We ran MACE-MPA-0 (machine-learned potential) on rhombohedral Sc3LuO6 [R3] and found that its polycrystalline shear modulus in the Voigt-Reuss-Hill approximation is 82.17 GPa, its VRH-averaged elastic modulus E is 211.2 GPa, its C11 is 296.7 GPa, its C12 is 135.9 GPa, its C13 is 97.70 GPa and its C33 is 235.6 GPa.